formula & symmetry & theory & remark & highest zone-center phonon frequency [cm-1] \\
\hline
ZnInF$_3$ & Pm$\bar{3}$m, no. 221 & DFT (r2SCAN) & without LO-TO splitting & 360 \\